Simulation summary

[r2SCAN meta-GGA] Sc-Ti-Ga compound ScTiGa6 (P4/mmm): 450 nm reflectance = 59 %, 550 nm reflectance = 63 %, 633 nm reflectance = 59 %, 650 nm reflectance = 58 %
[r2SCAN+SOC] Mn7Pd9 (I4/mmm): anisotropy constant K = -0.75 MJ/m³, anisotropy energy E_ani = -0.16 meV per magnetic atom, spin part of the magnetisation = 0.22 T
[r2SCAN+rVV10] barium tin telluride BaSn6Te8 (P-3): intraband plasma frequency = 1.73 eV, rms band velocity at the Fermi level = 2.91 ×10⁵ m/s, ρλ = 52.1 ×10⁻¹⁶ Ω m², lowest plasma frequency ωp = 1.32 eV, maximum plasma frequency = 2.34 eV, figure of merit ρλ along the optimal transport axis = 31.8 ×10⁻¹⁶ Ω m²
[r2SCAN meta-GGA] Nb5N6 (P63/mcm): elastic stiffness constant C11 = 509 GPa, elastic stiffness constant C12 = 190 GPa, elastic stiffness constant C13 = 163 GPa, elastic stiffness constant C33 = 544 GPa, elastic stiffness constant C44 = 158 GPa
[r2SCAN meta-GGA] LaGa2Al4 (Cmmm): worst-axis ρ0λ = 12.8 ×10⁻¹⁶ Ω m²
[r2SCAN meta-GGA] protactinium manganese iron phosphide PaMnFeP2 (I-4m2): Re(ε) at 633 nm = 11, Im(ε) at 633 nm = 26
[r2SCAN meta-GGA] Sc4CAs (C2/c): avg. Bader vol. (Sc) = 15.4 Å³, avg. Bader vol. (C) = 20.1 Å³, avg. Bader vol. (As) = 34.3 Å³
[r2SCAN+rVV10] lithium thallium cadmium bromide Li3Tl3CdBr8 (R-3m): electron occupation of the 6s subshell per thallium atom = 1.9, occupied Tl 6s band center relative to the valence band maximum = -3.84 eV, electron occupation of the 6p subshell per thallium atom = 0.8, electron occupation of the 4d subshell per cadmium atom = 10, occupied Cd 4d band center relative to the valence band maximum = -7.69 eV, electron occupation of the 4p subshell per bromine atom = 5.6